Computed values

Formula	Space group	System	Functional	Remark	Surface energy σ [J m⁻²]
CsZnBr<sub>3</sub>(001) slab	C2/m	5.8 Å film	DFT-HSE06	-	0.04
ZrRhCuIn	F-43m	(110) surface, 6.8 Å film	WC	doubtful: it includes the strain energy of another functional's geometry	1.74
AuAgIn	I4mm	(110) surface, 15.2 Å film	DFT-PBEsol	-	0.57
Ta<sub>2</sub>W<sub>3</sub>(0001) slab	R-3m	13.9 Å film	DFT-r2SCAN	-	4.21
La6Co2N	C2/m	(110) surface, 3.7 Å film	DFT-r2SCAN	-	0.71
Fe<sub>5</sub>Si(10-10) slab	P-3m1	13.6 Å film	DFT-r2SCAN	doubtful: it includes the strain energy of another functional's geometry	2.52
Zr<sub>2</sub>Ni<sub>2</sub>Au(100) slab	P4/mbm	10.4 Å film	DFT-HSE06	doubtful: it includes the strain energy of another functional's geometry	2.04
GaSnBi(110) slab	I4mm	12.2 Å film	PET-OMat-S (machine-learned potential)	-	0.26